Simulation summary

1. Sc4Pd2NiZn (R-3m), neutral Ni vacancy, 32-atom cell: HSE DOS near EF (about ±0.4 eV) 0.555 states/eV per atom
2. PdNa2H6 (Fm-3m): GGA-PBEsol (remark: without LO-TO splitting) top zone-centre optical mode 1965 cm⁻¹